First-principles data

With transition-state theory on HSE06-D3(BJ)//r2SCAN+rVV10, we obtain for the reaction O-SiH(NMe2)2* + O3 → O-Si(NMe2)2(OOOH)* (oxidant's insertion; following O-H* + SiH(NMe2)3 → O-SiH(NMe2)2* + HNMe2; the grafted Si is bonded to one O of the surface) on α-cristobalite SiO₂(101) with single silanols (one OH per surface Si) at 4.9 per nm² (1.63 nm² slab cell) (remark: not checked against measurements; one determinant describes ozone poorly) a log10 of the rate constant of crossing the barrier in s⁻¹ (from the adsorbed state, 300 °C) of 12.1.
Calculations on the O–Cs pair (neutral atoms, isolated) (spin-polarized (unrestricted), lowest state found) with scalar-relativistic r2SCAN yield a net number of unpaired spins (1.1 Å apart) of 1, a net number of unpaired spins (1.2 Å apart) of 1, a net number of unpaired spins (1.3 Å apart) of 1, a net number of unpaired spins (1.4 Å apart) of 1, a net number of unpaired spins (1.5 Å apart) of 1 and a net number of unpaired spins (1.6 Å apart) of 1.
Calculations on slip by 1/2[1-10] on (110) in TiN (Fm-3m) (under 2% tensile biaxial strain in the plane) with r2SCAN meta-GGA (remark: not checked against measurements) yield a unstable stacking fault energy (relaxed only along the normal) of 1304 mJ/m², a fraction of the slip at the energy's maximum (relaxed only along the normal) of 0.42 and a greatest restoring stress (relaxed only along the normal) of 21.97 GPa.
With TASK, we obtain for the H interstitial near the SiO₂/Si(001) interface (model 2) (interface 2, 0.1 Å deep in Si, 2 bonded Si neighbours when charged +1, 1 when charged -1) (remark: one site in one model; includes a wider rearrangement of the stack; its depth differs with its charge; the same calculation in HSE06 missed its lab check) an effective correlation energy U (charge 0) of 0.41 eV.
Calculations on the gas-phase reaction SiMe2Cl2 + H2O → SiMe2Cl(OH) + HCl with ωB97M(2)//PBE0-D3(BJ) yield a reaction enthalpy at 298 K of -5.0 kJ/mol.
Calculations on a free-standing (101) film of 8 cation layers cut from polar orthorhombic (Pca21) Hf0.5Zr0.5O2 (polar axis c, Hf and Zr in alternate planes, at -1.5% biaxial strain, with 1 × (OH⁻ added on the positive face and H⁺ added on the negative face) per 36 Å² cell) with r2SCAN+rVV10 (remark: not checked against measurements) yield a mean bond length of O bound to 2 cations (at the polarization's negative face) of 1.97 Å, a mean Bader charge of O bound to 2 cations (at the polarization's negative face) of -1.24 e, a mean bond length of O bound to 3 cations (at the polarization's negative face) of 2.13 Å, a mean Bader charge of O bound to 3 cations (at the polarization's negative face) of -1.32 e, a mean bond length of OH bound to 2 cations (at the polarization's negative face) of 2.22 Å and a mean Bader charge of OH bound to 2 cations (at the polarization's negative face) of -0.71 e.
Calculations on the aqueous cleavage of the Ge-Sn bond of GeH2(OH)-SnH3 (a cluster model of GeSn) by water (3 further explicit waters, in pure water, direct path with no adduct) with ωB97M-V/SMD//B3LYP-D4 (remark: this method missed its lab check) yield an electronic energy of the reactant complex relative to the separated reactants of -30.8 kJ/mol, an electronic energy of the first transition state relative to the separated reactants (Ge-O forms and Ge-Sn breaks) of 84.4 kJ/mol, an electronic energy of the intermediate relative to the separated reactants (with the bond broken and a new group on the center) of 64.5 kJ/mol, an electronic energy of the second transition state relative to the separated reactants (H transfer) of 83.5 kJ/mol and an electronic energy of the product complex relative to the separated reactants of -11.0 kJ/mol.
Calculations on monoclinic (P21/c) HfO2 with La on 6.25% of the cation sites and F on 3.12% of the anion sites (stress-free, one quasi-random Hf30La2O62F2 cell) with DFT-LDA (remark: not checked against measurements) yield an energy relative to the polar Pca21 phase of -28.0 meV per formula unit.